Simulation summary

vdW-DF2 run on NiAu2CuSn2 (Immm), +1.5% uniaxial strain along [001] finished: electronic density of states near the Fermi level (within about 0.2 eV) = 0.550 states/eV per atom
HSE run on monoclinic GaGeTe (C2/m) finished: computed smallest valence-to-conduction band gap at the same k-point = 0.908 eV
GGA-PBEsol run on CuHg2InSe4 (I-4), +0.5% biaxial strain in the (001) plane finished: volume = 26 Å³/atom
optB86b-vdW run on tetragonal NbSiC (P4/nmm) finished: electronic density of states near the Fermi level (within about 0.2 eV) = 0.485 states/eV per atom
HSE run on MnGa2S2Se2 (P1) finished: heat of formation = -0.9 eV/atom
GGA-PBEsol run on tetragonal Zr₃GeO₈ (I-42m), +2.25% shear strain between [001] and [110] finished: static ε_r = 24
PET-OMat-S (machine-learned potential) run on orthorhombic Sn₃C (Imm2) finished: heat of formation = 0.5 eV/atom
r²SCAN run on orthorhombic Sc₃As₂S (Immm) finished: lowest optical-branch frequency at the BZ center (negative for an imaginary mode) = 122.3 cm^-1
GGA-PBEsol run on trigonal Ta₂LiNaS₄ (P-3m1), -1.5% biaxial strain in the (0001) plane, other dimensions held finished: computed electronic band gap = 0.6 eV
r2SCAN+rVV10 run on hexagonal Ir₃LaGe₂ (P6/mmm) finished: electronic density of states near the Fermi level (within about 0.2 eV) = 0.327 states/eV per atom
GGA-PBEsol run on orthorhombic CoScC₂ (Amm2), on the lattice of YCoC2 finished: electronic density of states near the Fermi level (within about 0.2 eV) = 0.454 states/eV per atom, Fermi-surface average of v_F = 2.544 10⁵ m/s
GGA-PBEsol run on Hf3ScTi4As4 (I4mm) finished: electronic density of states near the Fermi level (within about 0.4 eV) = 0.559 states/eV per atom, shear modulus (VRH average) = 82.63 GPa, Young's modulus (Voigt–Reuss–Hill average) = 208.6 GPa, c11 = 299.0 GPa, c12 = 50.09 GPa, c13 = 84.30 GPa